At the PBEsol level, a 3-atom antimony nucleus on the clean monoclinic HfO2(-111) surface (unreacted on the surface) (remark: the same calculation in r2SCAN+rVV10 missed its lab check; the heaped form may be barely stable, or a saddle) shows an energy of the heaped or upright form less the flat-lying form of 0.98 eV. At the r²SCAN+rVV10 level, a 6-atom Ir cluster on bare Ti-terminated TiN(111) (unreacted on the surface) (remark: this method missed its lab check; a larger cell may hold a lower, longer shape; the slab's magnetism may be an artefact) shows an energy of the heaped or upright form less the flat-lying form of 4.03 eV. At the RPBE level, 6-atom molybdenum cluster on the (100) surface of copper (unreacted on the surface) (remark: the same calculation in r2SCAN+rVV10 missed its lab check) shows an energy of the heaped or upright form less the flat-lying form of 0.95 eV. According to r²SCAN+rVV10, a cluster of 4 Au atoms on α-cristobalite SiO2(101) with 4.9 surface F per nm² (unreacted on the surface) (remark: this method missed its lab check; the flat form isn't level) has an energy of the heaped or upright form less the flat-lying form of -0.09 eV. At the PBEsol level, Ti5 adsorbed on single-layer 1T-HfS2 (unreacted on the surface) (remark: the same calculation in r2SCAN+rVV10 missed its lab check) shows an energy of the heaped or upright form less the flat-lying form of 0.54 eV. According to PBEsol, Ni2 cluster adsorbed on monolayer MoS2 (unreacted on the surface) (remark: the same calculation in r2SCAN+rVV10 missed its lab check) has an energy of the heaped or upright form less the flat-lying form of 2.49 eV. According to r²SCAN+rVV10, a cluster of 3 Ni atoms on Si(111) with each top Si atom bonded to one CH3 (unreacted on the surface) (remark: this method missed its lab check; an atom lies within the surface; may include a change of the surface itself; the flat form isn't level) has an energy of the heaped or upright form less the flat-lying form of 1.53 eV. At the HSE06+D3(BJ)//r²SCAN+rVV10 level, a 6-atom Au cluster on the bare MgO(100) surface (unreacted on the surface) (remark: the same calculation in r2SCAN+rVV10 missed its lab check; a larger cell may hold a lower, longer shape; the flat form isn't level) shows an energy of the heaped or upright form less the flat-lying form of 0.15 eV. According to PBEsol, a 5-atom Ru cluster on the bare RuAl(110) surface (unreacted on the surface) (remark: the same calculation in r2SCAN+rVV10 missed its lab check) has an energy of the heaped or upright form less the flat-lying form of 0.81 eV. According to rev-vdW-DF2, a 4-atom Cu cluster on β-Si3N4(10-10) with 4.5 NH2 and 4.5 NH per nm² (unreacted with the surface) (remark: the same calculation in r2SCAN+rVV10 missed its lab check; may include a change of the surface itself; an atom lies within the surface) has an energy of the heaped or upright form less the flat-lying form of 0.14 eV. At the PBEsol level, a cluster of 6 Sn atoms on graphene (unreacted on the surface) (remark: the same calculation in r2SCAN+rVV10 missed its lab check) shows an energy of the heaped or upright form less the flat-lying form of -1.61 eV. According to HSE06+D3(BJ)//r²SCAN+rVV10, a 4-atom rhodium cluster supported on fluorinated α-Al2O3(0001) at a bridging fluorine coverage of 15.3 nm⁻² (unreacted on the surface) (remark: the same calculation in r2SCAN+rVV10 missed its lab check) has an energy of the heaped or upright form less the flat-lying form of -0.48 eV. At the PBEsol level, 2-atom iridium cluster on the (111) surface of silver (unreacted on the surface) (remark: the same calculation in r2SCAN+rVV10 missed its lab check) shows an energy of the heaped or upright form less the flat-lying form of 1.69 eV. According to PBEsol, a cluster of 5 Mo atoms on the clean rutile TiO2(110) surface (unreacted on the surface) (remark: the same calculation in r2SCAN+rVV10 missed its lab check; depends on the slab's thickness; the flat form isn't level) has an energy of the heaped or upright form less the flat-lying form of -1.65 eV. According to PBEsol, a 3-atom Cu cluster on the bare AlN(10-10) surface (unreacted on the surface) (remark: the same calculation in r2SCAN+rVV10 missed its lab check; the heaped form may be barely stable, or a saddle) has an energy of the heaped or upright form less the flat-lying form of 1.14 eV. According to PBEsol, 4-atom nickel cluster on the (111) surface of rhodium (unreacted on the surface) (remark: the same calculation in r2SCAN+rVV10 missed its lab check) has an energy of the heaped or upright form less the flat-lying form of 1.02 eV. At the rev-vdW-DF2 level, a 4-atom Cu cluster on bare monoclinic ZrO2(-111) (unreacted with the surface) (remark: the same calculation in r2SCAN+rVV10 missed its lab check) shows an energy of the heaped or upright form less the flat-lying form of 0.30 eV. According to PBEsol, a 6-atom Cu cluster on bare wurtzite ZnO(10-10) (unreacted with the surface) (remark: the same calculation in r2SCAN+rVV10 missed its lab check) has an energy of the heaped or upright form less the flat-lying form of 0.14 eV. At the RPBE level, 3-atom antimony cluster on the (110) surface of molybdenum (unreacted on the surface) (remark: the same calculation in r2SCAN+rVV10 missed its lab check) shows an energy of the heaped or upright form less the flat-lying form of 2.65 eV. At the PBEsol level, a 4-atom Pd cluster on bare WC(0001), ending in W (unreacted with the surface) (remark: the same calculation in r2SCAN+rVV10 missed its lab check; a larger cell may hold a lower, longer shape) shows an energy of the heaped or upright form less the flat-lying form of 2.00 eV. According to r²SCAN+rVV10, W3 cluster adsorbed on monolayer MoSe2 (unreacted on the surface) (remark: this method missed its lab check; rests on an intact structure that is metastable against reacting with the surface; the flat form isn't level) has an energy of the heaped or upright form less the flat-lying form of 0.07 eV. At the RPBE level, a 6-atom titanium cluster supported on bare β-Mo2N(001) (unreacted on the surface) (remark: the same calculation in r2SCAN+rVV10 missed its lab check; rests on an intact structure that is metastable against reacting with the surface) shows an energy of the heaped or upright form less the flat-lying form of 0.77 eV. According to r²SCAN+rVV10, a 2-atom Ag cluster on the bare ZrN(100) surface (unreacted on the surface) (remark: this method missed its lab check; the program warned about an electronic state) has an energy of the heaped or upright form less the flat-lying form of 0.86 eV. According to PBEsol, a 4-atom Pt cluster on Ru(0001) (unreacted with the surface) (remark: the same calculation in r2SCAN+rVV10 missed its lab check; a larger cell may hold a lower, longer shape) has an energy of the heaped or upright form less the flat-lying form of 1.14 eV.